Compound, Symmetry, Theory, B_0 [GPa]
cubic Cs2TaBiO6, Fm-3m, MACE-MPA-0 (machine-learned potential), 47
trigonal Sc2PdGa3, P3m1, PET-MAD-S 1.6 (machine-learned potential), 89